DFT-r2SCAN gives Be at the Ga position next to B at the Ga position (BeGa–BGa) in wurtzite gallium(III) nitride (P6_3mc, #186) (charge 0, Cs symmetry, local vibrational mode: the 7th highest of 11, in a phonon gap) (remark: its lab check passed, but had no case like this) a ¹¹B→¹⁰B isotope shift of the harmonic frequency for the defect's B atom of 3.8 1/cm.